First-principles data

Within HISS, substitutional Zr on the Si site near the interface of orthorhombic Hf0.5Zr0.5O2(100) on amorphous SiO2 (2.0 Å into the amorphous SiO2 from interface 1, at a site bonded to 4 O, Fermi level at the VBM of orthorhombic Hf0.5Zr0.5O2, against hcp Zr and Si) (remark: one site in one model; a hybrid's energy for a metal is a doubtful reference; not checked against measurements) is found to have a formation energy (charge 0) of -1.13 eV.
Within HISS, a near-interface V_Al in a pseudomorphic Al0.5Ga0.5N/GaN(0001) heterostructure (4.1 Å into the Al0.5Ga0.5N from interface 1, the Ga face, (0001), of GaN against Al0.5Ga0.5N, at a site bonded to 4 N, Fermi level at the VBM of GaN, against fcc Al) (remark: one site in one model; the defect moves or rebonds away from this site; not converged with the cell's size; a hybrid's energy for a metal is a doubtful reference; not checked against measurements) is found to have a formation energy (charge +4) of 6.10 eV and a formation energy (charge +3) of 6.62 eV.
CH3CHCHC adsorbed on the Co/Si termination of CoSi2(110) was studied in RPBE//rev-vdW-DF2 (remark: the same calculation in rev-vdW-DF2 missed its lab check), where its formation energy (against CH4(g) and H2(g)) equals 5.05 eV.
Within rev-vdW-DF2, PFO_ads on cobalt (0001) (remark: this method missed its lab check) is found to have a formation energy (against H2O(g), PH3(g), HF(g) and H2(g)) of -1.97 eV.
Within HISS, a near-interface interstitial H atom in the SiO2-on-GaN(1-100) stack (0.1 Å into the amorphous SiO2 from interface 1, bonded to 1 N at charge +1, bonded to 1 N at charge -1, Fermi level at the VBM of GaN, against H2 molecules) (remark: one site in one model; its depth differs with its charge; not checked against measurements) is found to have a formation energy (charge +1) of -2.34 eV.
CHCHC on the Al-terminated (100) surface of NiAl was studied in optB88-vdW//rev-vdW-DF2 (remark: the same calculation in rev-vdW-DF2 missed its lab check), where its formation energy (against CH4(g) and H2(g)) equals 3.14 eV.
Ir adatom on Si-terminated IrSi(011) (axes b < a < c) at an Si precoverage of 16.5 nm⁻² (1.57 nm² of surface per periodic cell) was studied in RPBE//rev-vdW-DF2 (remark: the same calculation in rev-vdW-DF2 missed its lab check on clean surfaces; the surface itself rearranges), where its formation energy (against Ir(s)) equals -1.17 eV and its change in adsorption energy from the clean surface (positive if weaker) equals -2.25 eV.
a near-interface interstitial O atom in the Al2SiO5-on-GaN(0001) stack (0.0 Å into the amorphous Al2SiO5 from interface 2, the N face, (000-1), of GaN against Al2SiO5, bonded to 1 Al + 3 Ga at charge +2, bonded to 1 Ga + 2 Si at charge -2, Fermi level at the VBM of GaN, against O2 molecules) was studied in HISS (remark: one site in one model; not checked against measurements), where its formation energy (charge 0) equals -0.57 eV, its formation energy (charge -1) equals 2.76 eV and its formation energy (charge -2) equals 5.40 eV.